We ran rVV10 on V<sub>2</sub>WNbS<sub>8</sub> (P3m1) and found that its density of states within about 0.4 eV of the Fermi level is 0.413 states/eV per atom, its spin polarisation near the Fermi level is -22.04 % and its largest spin moment on one atom is 0.837 μB.
When the SnFe<sub>8</sub>(101) surface (I4/mmm) (12.9 Å film) is calculated with r²SCAN, the surface energy is 2.06 J/m2.
When a slab model of the (010) surface of Mo<sub>2</sub>WTa (about 9 Å thick (on the ordered crystal's own axes), with Ti for the outermost Mo) is calculated with DFT-LDA, the density of states within about 0.2 eV of the Fermi level is 1.104 states/eV per atom.
When oxygen-site phosphorus in Cu<sub>2</sub>BaO<sub>2</sub> (I4<sub>1</sub>/amd) (1 in 12) is calculated with PBEsol+U, the calculated widest gap near the Fermi level is 1.135 eV and the calculated gap between filled and empty levels is 0.000 eV.
We ran HSE12s on Ta3PbS6 (P63/mcm) and found that its density of states within about 0.4 eV of the Fermi level is 0.253 states/eV per atom.
We ran r²SCAN+SOC on the Pd<sub>3</sub>Pt<sub>3</sub>Rh(10-11) surface (R-3) (11.4 Å film) and found that its density of states within about 0.2 eV of the Fermi level is 1.718 states/eV per atom.
We ran GGA-PBEsol on the Zn<sub>2</sub>Cd<sub>3</sub>S<sub>3</sub>Te<sub>2</sub>(010) surface (Cm) (8.3 Å film) and found that its surface energy is 0.32 J/m2.
When niobium-site nickel in NbS (P3m1) (1 in 18) is calculated with r²SCAN, the density of states within about 0.4 eV of the Fermi level is 0.528 states/eV per atom.
When the Ba<sub>3</sub>SiCl<sub>2</sub>(100) surface (Immm) (4.7 Å film) is calculated with HSEsol, the calculated band gap is 0.56 eV.
We ran GGA-PBEsol on Cu<sub>2</sub>CaGeS<sub>4</sub> (I-42m) and found that its mean electron mass is 0.22 m_e.
We ran rev-vdW-DF2 on Sn<sub>3</sub>Nb<sub>2</sub>S<sub>7</sub>Se<sub>3</sub> (Cm) and found that its energy of formation is -0.66 eV/atom.
We ran MS1 on a slab model of the (001) surface of Al<sub>4</sub>MoTi (about 12 Å thick ({001} on the underlying tetragonal axes), with Nb for the outermost Ti) and found that its calculated band gap is 0.00 eV.
We ran GGA-PBEsol on aluminum-site germanium in AlRh<sub>3</sub> (I4/mmm) (1 in 8) and found that its substitution energy is 0.84 eV.
We ran r²SCAN+D3(BJ)-ATM on the WVTaSi<sub>6</sub>(010) surface (Fmm2) (11.9 Å film) and found that its work function is 4.34 eV.
When Cs2TlMnCl6 (Fm-3m) is calculated with PET-OMat-S (machine-learned potential) (remark: without LO-TO splitting), the top optical phonon is 230 cm-1.
When the GaIr<sub>2</sub>YSi(100) surface (P4/nmm) (6.1 Å film) is calculated with HSE, the density of states within about 0.2 eV of the Fermi level is 0.333 states/eV per atom.